## triclinic HgAsP (space group No. 1)
r2SCAN results
average atomic basin volume of mercury from Bader analysis: 26.9 Å3
average atomic basin volume of arsenic from Bader analysis: 23.3 Å3
average atomic basin volume of phosphorus from Bader analysis: 21.9 Å3

## monoclinic Ti₂PdPtGe₂ (space group No. 6)
r2SCAN results
average atomic basin volume of titanium from Bader analysis: 10.5 Å3
average atomic basin volume of palladium from Bader analysis: 21.2 Å3
average atomic basin volume of platinum from Bader analysis: 24.3 Å3
average atomic basin volume of germanium from Bader analysis: 18.9 Å3

## rhombohedral In₅Cl₉ (space group No. 167)
r²SCAN+rVV10 results
average atomic basin volume of indium from Bader analysis: 23.7 Å3
average atomic basin volume of chlorine from Bader analysis: 28.5 Å3

## cubic Li₂NiH₆ (space group No. 225)
r2SCAN results
average atomic basin volume of lithium from Bader analysis: 3.6 Å3
average atomic basin volume of nickel from Bader analysis: 11.8 Å3
average atomic basin volume of hydrogen from Bader analysis: 7.6 Å3